DFT results

1. Zr5Ga2Ge (space group I4/mcm): r2SCAN magnetic moment 0.45 μB per atom
2. ScZr2Fe9 (space group R-3m): r2SCAN magnetic moment 1.51 μB per atom
3. CuF2·2H2O (space group C2/m): r2SCAN+rVV10 magnetic moment 0.00 μB per atom
4. MnSn2I6 (space group P-31m): r2SCAN+U+rVV10 magnetic moment 0.00 μB per atom